Calculated properties

At the GW (G0W0@PBE) level, cubic strontium titanium oxide (-1.5% uniaxial deformation along [111]) shows a calculated energy gap of 3.16 eV. Experimentally, unstrained SrTiO3 (Pm-3m) has a band gap of 3.2 eV (bulk).
According to PW91, tetragonal TiNbCo<sub>6</sub> (P4/mmm, No. 123) has a calculated energy gap of 0.00 eV.
At the PBE+D3(BJ) level, monoclinic SnGeSi<sub>2</sub>O<sub>8</sub> (C2, No. 5) shows a calculated energy gap of 2.87 eV.
At the HSE06@PBE level, an isolated sheet of molybdic oxide (-2% in-plane biaxial strain) shows a calculated energy gap of 3.15 eV.